{"compound": "LaCuPdIn", "space_group": "R3m, rhombohedral", "method": "mBEEF", "electronic DOS in a window of about ±0.2 eV centered on the Fermi energy [states/eV per atom]": 0.678, "mean Fermi speed [10⁵ m/s]": 4.536}